{"compound": "second transition state in the aqueous oxidation of the Si-H bond of SiH3-H by ClO⁻", "system": "3 further explicit waters, etchant at 1 mol/L, multistep oxidation; at this point: H-O forms, Si-H breaks and O-Cl breaks", "method": "B3LYP-D4/C-PCM", "Si-H distance (bond to the leaving group) [Å]": 1.582, "magnitude of the imaginary frequency [cm-1]": 628}
{"compound": "second transition state in the aqueous cleavage of the Si-H bond of SiH2(NH2)-H (a cluster model of hydrogen-rich nitride or polysilazane) by water", "system": "3 further explicit waters, in pure water, associative path; at this point: Si-H breaks and 2 H transfers", "method": "B3LYP-D4/C-PCM", "Si-H distance (bond to the leaving group) [Å]": 1.964, "magnitude of the imaginary frequency [cm-1]": 762}